Calculated properties

1. Na2Al2O(BO3)2 (P-31c): DFT (r2SCAN) (remark: has imaginary modes; without LO-TO splitting) top optical phonon 1285 cm⁻¹
2. AuCrSe2 (R-3m): DFT (r2SCAN) (remark: without LO-TO splitting) top optical phonon 309 cm⁻¹
3. NiCuF₂ (R3̄m): r2SCAN+U+rVV10 (remark: has imaginary modes; without LO-TO splitting) top optical phonon 472 cm⁻¹
4. GaSnO₄B (Pnma): DFT (r2SCAN) (remark: without LO-TO splitting) top optical phonon 1347 cm⁻¹
5. InLaS₃ (P2₁/m): r2SCAN+rVV10 (remark: without LO-TO splitting) top optical phonon 359 cm⁻¹
6. InBaO₃ (Pm3̄m): DFT (r2SCAN) (remark: has imaginary modes; without LO-TO splitting) top optical phonon 595 cm⁻¹
7. Y₄SrBaO₈ (Pmc2₁): DFT (r2SCAN) (remark: without LO-TO splitting) top optical phonon 616 cm⁻¹
8. Re₂MnO₈ (C2/m): r2SCAN+U+rVV10 (remark: without LO-TO splitting) top optical phonon 1015 cm⁻¹
9. GaInAg₂Te₂Se₂ (C2): r2SCAN+rVV10 (remark: without LO-TO splitting) top optical phonon 228 cm⁻¹
10. AuAlS2 (R-3m): DFT (r2SCAN) (remark: without LO-TO splitting) top optical phonon 469 cm⁻¹
11. ZrCu₂Se₃ (C2/m): DFT (r2SCAN) (remark: without LO-TO splitting) top optical phonon 272 cm⁻¹
12. AuLaO₂ (P6₃/mmc): DFT (r2SCAN) (remark: without LO-TO splitting) top optical phonon 655 cm⁻¹